At the LMBJ level, InGaS2 [I4/mcm] shows an electron effective mass m* of 0.24 m₀.
At the AM05 level, RbNaMgO2 [C2/c, no. 15] shows an electron effective mass m* of 0.34 m₀.
According to PBEsol, Y4GeO8 [C2/m, no. 12] has an electron effective mass m* of 0.59 m₀.
According to rVV10, InSiS3 [C2/m, no. 12] has an electron effective mass m* of 0.52 m₀.
According to WC, KRbLaBiSe4 [P2/m, no. 10] (remark: doubtful) has an electron effective mass m* of 0.28 m₀.
According to MS-B86bl, CsRbCaBrI3 [Imm2, no. 44] has an electron effective mass m* of 0.38 m₀.
According to mBEEF, CaMg5Bi4 [P-3m1, no. 164] (remark: doubtful: the gap is so narrow that the bands may be inverted) has an electron effective mass m* of 0.23 m₀.
According to vdW-DF2, KLa2TaS4O2 [P-1, no. 2] has an electron effective mass m* of 0.93 m₀.
According to PBEsol, MgCd3STe3 [R3m, no. 160] has an electron effective mass m* of 0.10 m₀.
At the r²SCAN+rVV10 level, As2S2Te [R3m] shows an electron effective mass m* of 0.15 m₀.
At the r2SCAN level, KGeP [R3m, no. 160] shows an electron effective mass m* of 0.32 m₀.
At the TASK level, HgZnSe2 [P-4m2, no. 115] shows an electron effective mass m* of 0.09 m₀.
At the r2SCAN level, Al6SbAs5 [Cm, no. 8] (remark: doubtful: the gap is so narrow that the bands may be inverted) shows an electron effective mass m* of 0.20 m₀.
According to r²SCAN+SOC, CsNa2SbSe3S [Cm, no. 8] has an electron effective mass m* of 0.88 m₀.
At the GLLB-SC level, SrCa2P2 [P-3m1, no. 164] shows an electron effective mass m* of 0.80 m₀.
At the SCAN+rVV10 level, GaAl6As5P2 [R3m] shows an electron effective mass m* of 0.33 m₀.
According to r2SCAN, CsK2BiF6 [R3, no. 146] has an electron effective mass m* of 1.51 m₀.
According to HSE06, MgCu2SnTe4 [I-4] has an electron effective mass m* of 0.22 m₀.
According to TM, Cs2KOI [P4/mmm, no. 123] has an electron effective mass m* of 0.35 m₀.
According to PBEsol, Sr4PbS5 [I4/m, no. 87] (remark: doubtful) has an electron effective mass m* of 0.45 m₀.
At the WC level, Ba2SeH2 [P-3m1, no. 164] shows an electron effective mass m* of 0.64 m₀.
According to PBEsol, ScInAl2N4 [P-4m2, no. 115] has an electron effective mass m* of 0.27 m₀.
At the PBEsol level, ZnCd3As4O14 [C2, no. 5] shows an electron effective mass m* of 0.28 m₀.
At the HSE06 level, Cs4Si2As3P [Cm] shows an electron effective mass m* of 0.54 m₀.
According to HSE06, ScIn3O6 [Pmn21] has an electron effective mass m* of 0.25 m₀.
According to r2SCAN, Ga7As6P [I-4m2] has an electron effective mass m* of 0.06 m₀.
At the LDA level, MgZn2Hg3S5Se [Cm, no. 8] shows an electron effective mass m* of 0.06 m₀.
At the HISS level, NaZn2AlTe4 [I-42m, no. 121] shows an electron effective mass m* of 0.16 m₀.
According to PBEsol, KAgTl2O2 [Cm, no. 8] has an electron effective mass m* of 0.37 m₀.
According to PBEsol, InAl3BN5 [R3m, no. 160] has an electron effective mass m* of 0.33 m₀.
At the AM05 level, KPbSb [P63mc] shows an electron effective mass m* of 0.23 m₀.
At the rSCAN level, CsRbCaF4 [I4mm, no. 107] shows an electron effective mass m* of 0.50 m₀.